{"compound": "amorphous SiO2 surface bearing 4.1 OH groups per nm²", "system": "triethylaluminium adsorbed on a full inhibitor layer of (dimethylamino)trimethylsilane (bound by SiMe3(NMe2) + H* → SiC3H9* + C2H7N; 2.8 per nm²), 1.45 nm² surface unit cell", "method": "transition-state theory on HSE06-D3(BJ)//r2SCAN+rVV10", "remark": "not checked against measurements; one patch of a glass that a learned potential made; the slab has a lower form; with estimated vibrations", "activation energy for molecular desorption from the Arrhenius equation at 250 °C [eV]": 0.64, "common logarithm of k_des in s⁻¹ for the molecularly adsorbed species leaving intact at 150 °C": 9.9, "common logarithm of k_des in s⁻¹ for the molecularly adsorbed species leaving intact at 250 °C": 11.4, "common logarithm of k_des in s⁻¹ for the molecularly adsorbed species leaving intact at 350 °C": 12.3}